Calculated properties

Task: estimate the DD-r2SCANH with spin-orbit coupling result for NaGaSe2 [I4/mcm].
Answer: minimum direct energy gap less the fundamental gap with the dielectric-dependent hybrid DD-r²SCANH 0.18 eV